Computed values

With CHGNet 0.3.0 (machine-learned potential), we obtain for tetragonal Br3CsPb (space group #140) a structural energy difference relative to the Pnma form of 3.10 meV atom⁻¹.
Calculations on tetragonal Co2NbRu (space group #123) with PBEsol yield a ΔHf of -0.18 eV/atom.
With PET-OMat-S+D3(BJ) (machine-learned potential), we obtain for hexagonal Ga2SeTe (space group #187) a volume per atom of 27.2 Å³/atom.
Calculations on tetragonal AlGaN2 (space group #123) (uniaxial strain ε = +0.5% along [110]) with r2SCAN yield a static dielectric constant ε0 of 29.7.
With PBE, we obtain for monoclinic HfO8Ti3 (space group #8) a minimum first-shell distance around Hf of 1.964 Å and a distance from Hf to its farthest first-shell neighbor of 2.276 Å.
Calculations on cubic BaO3Zr (uniaxially strained by -2.4% along [110], zero transverse strain) with PBE yield an electron effective mass m* of 0.48 mₑ.
With GFN1-xTB (tight binding), we obtain for zinc-blende GeSi a relative energy E_rel (reference: I212121 ordering) of 19.82 meV atom⁻¹.
With PBE, we obtain for orthorhombic F3La (space group #62) (remark: doubtful: the pseudopotential, basis or grid may have caused an error) an electron effective mass m* of 0.85 mₑ.